crystal  space group  case  theory  Ge nearest-neighbour distance at the dislocation core [Å]  net charge of Ge at the dislocation core from Löwdin population analysis [e]  core-centre distance of the minimum-energy site [Å]  excess Voronoi volume of its most stable site in the clean dislocation core [%]
niobium  Im-3m  germanium replacing niobium at the pure edge (1/2)⟨111⟩ dislocation, b = 1/2⟨111⟩, line direction ⟨112⟩, slip plane (110), defect spacing of 8.0 Å along the line  PBEsol  2.58  -0.46  0.8  -3.1